Simulation summary

Formula; Space group; System; Functional; Remark; ΔE_sub [eV]
tetragonal AlGa2Sb3; I-4m2; Zn_Ga defect, doped at 1 in 10, biaxially strained by -1% in the (001) plane; DFT (PBEsol); doubtful; 0.37
rhombohedral Al2GaInO6; R3; Ge_Al defect (site 2 of 2), 1 out of 8; MACE-MPA-0 (machine-learned potential); -; 4.08
orthorhombic K2SbNbO6; Pmm2; Sr_K defect, 1 out of 8; r2SCAN meta-GGA; -; -2.79
rhombohedral MgGaInO4; R3m; Sn_In defect, 1 out of 4; r2SCAN+rVV10; doubtful: it includes the strain energy of another functional's geometry; 1.33
orthorhombic Nb4AsP3; Pmm2; Si_As defect, 1 out of 4; DFT (PBE); -; 0.84
trigonal SnSSe; P-3m1; I_Se defect, 1 out of 8; MACE-MPA-0 (machine-learned potential); doubtful: it includes the strain energy of another functional's geometry; -0.13
hcp osmium; -; Ir_Os defect, 1 out of 36; SevenNet-0 (machine-learned potential); -; -0.01
MgZnO2; P4/mmm; F substituting for O (next to 4 Mg and 2 Zn), 1 in 16; DFT-LDA; doubtful: it includes the strain energy of another functional's geometry; 1.33
orthorhombic scandium tantalate; Pnc2; La_Sc defect, 1 out of 4; r2SCAN+D3(BJ)-ATM; -; 0.85
orthorhombic AlGa3P4; Amm2; Pb_Ga defect (site 2 of 2), 1 out of 12; r2SCAN+D3(BJ); doubtful: it includes the strain energy of another functional's geometry; 2.43
SnSi2Ge3; P3m1; In substituting for Si (site 2 of 2), 1 in 8; DFT (PBEsol); doubtful: it includes the strain energy of another functional's geometry; 0.32
defect chalcopyrite mercury indium selenide; -; Au_Hg defect, 1 out of 5; DFT (PBEsol); -; 1.32
rhombohedral SnZnMgGeO6; R3; Al_Zn defect, 1 out of 4; PET-OMat-S (machine-learned potential); -; -2.53
rhombohedral alumina; R-3; Sn_Al defect (site 1 of 3), 1 out of 16; DFT (PBE); doubtful: it includes the strain energy of another functional's geometry; 7.34
hexagonal NbSSe; P-6m2; Cl_Se defect, 1 out of 8; PBE+D3(BJ); -; -1.07
Pt6ZnSn; P4/mmm; Al substituting for Zn, 1 in 4; DFT (PBEsol); doubtful: it includes the strain energy of another functional's geometry; -1.45
tetragonal WGeSi; I4mm; Ga_Ge defect, 1 out of 9; DFT (PBE); -; -0.19
monoclinic Sn2Pb3S5; C2/m; Sb_S defect (site 1 of 3), 1 out of 15; MS2; doubtful: it includes the strain energy of another functional's geometry; 1.19
monoclinic NbTaO5; P2/m; P_O defect (site 2 of 6), 1 out of 20; DFT (PBEsol); -; 5.35
hexagonal molybdenum mononitride; P6_3/mmc; Bi_Mo defect (site 2 of 2), 1 out of 16; PET-OMAD-S (machine-learned potential); -; 5.27
L12 Ni3Pt; Pm-3m; Zn_Pt defect, 1 out of 8; DFT (PBE); -; -0.14
Mo4SeTe7; P3m1; I substituting for Te (site 3 of 7), 1 in 21; r2SCAN+rVV10; -; 0.83
trigonal FeScGe; P31m; Ru_Fe defect, 1 out of 9; rev-vdW-DF2; doubtful: it includes the strain energy of another functional's geometry; -0.48
trigonal AlGa2P2As; P3m1; Ge_P defect (next to 3 Al and 1 Ga), 1 out of 8; DFT (PBEsol); doubtful: it includes the strain energy of another functional's geometry; 1.95
MgCoGeO4; Imma; Al substituting for Ge, 1 in 4; r2SCAN meta-GGA; doubtful: it includes the strain energy of another functional's geometry; -3.01
trigonal InGa2SbBi2; P3m1; Pb_Ga defect (next to 4 Bi), 1 out of 8; DFT (PBEsol); -; 0.56
C15 ZrV2; Fd-3m; Sc substituting for Zr, 1 in 8; DFT (PBEsol); -; 0.72
trigonal Sn3S2Se4; P-3m1; I_Se defect (site 1 of 2), 1 out of 16; r2SCAN meta-GGA; doubtful: it includes the strain energy of another functional's geometry; 0.22
NbWSe3Te; P3m1; V substituting for Nb, 1 in 4; PET-OMat-S (machine-learned potential); doubtful: it includes the strain energy of another functional's geometry; 0.30
Ir4Mn3Al; Im-3m; Ge substituting for Mn, 1 in 12; r2SCAN meta-GGA; doubtful: it includes the strain energy of another functional's geometry; 0.11
triclinic Al3Ga3P5As; P1; Pb_Al defect (next to 2 As and 2 P), 1 out of 6; DFT (PBEsol); doubtful: it includes the strain energy of another functional's geometry; 2.45
Sn3SiGe4; P-43m; Al substituting for Si, 1 in 4; DFT (PBEsol); -; -0.14